Computed values

Crystal	Symmetry	Theory	Remark	Result
Cd3Se2S	Cc	Boltzmann equation in r²SCAN	-	ratio of the best direction's lattice thermal conductivity to the worst's at 300 K by the Boltzmann equation in r2SCAN 1.14; lattice thermal conductivity in its worst direction at 300 K by the Boltzmann equation in r2SCAN 6.24 W/(m K); mean width of the phonons, as a share of their frequency, at 300 K by the Boltzmann equation in r2SCAN 2.55 %; mean lattice thermal conductivity in r2SCAN at 300 K 6.7 W/(m K)
cubic YbF2	-	Boltzmann equation in r²SCAN	without scattering by electrons	ratio of the best direction's lattice thermal conductivity to the worst's at 300 K by the Boltzmann equation in r2SCAN 1.00; lattice thermal conductivity in its worst direction at 300 K by the Boltzmann equation in r2SCAN 4.58 W/(m K); mean lattice thermal conductivity in r2SCAN at 300 K 4.58 W/(m K)
Mg3Se2S	Cc	Boltzmann equation in r²SCAN+rVV10	-	ratio of the best direction's lattice thermal conductivity to the worst's at 300 K by the Boltzmann equation in r2SCAN 1.21; lattice thermal conductivity in r2SCAN with dispersion forces at 300 K in the worst direction 11 W/(m K); mean width of the phonons, as a share of their frequency, at 300 K by the Boltzmann equation in r2SCAN 0.78 %; mean lattice thermal conductivity at 300 K by the Boltzmann equation in r2SCAN 12.24 W/(m K)
Li2EuGeSe4	I-42m	Boltzmann equation in r²SCAN	without scattering by spins	ratio of the best direction's lattice thermal conductivity to the worst's at 300 K by the Boltzmann equation in r2SCAN 1.29; lattice thermal conductivity in its worst direction at 300 K by the Boltzmann equation in r2SCAN 1.51 W/(m K); mean lattice thermal conductivity at 300 K by the Boltzmann equation in r2SCAN 1.80 W/(m K)